Calculated properties

lanthanum iridium oxide La2IrO6 [#19]
functional: DFT-r2SCAN
net spin moment: 0.00 μ_B/atom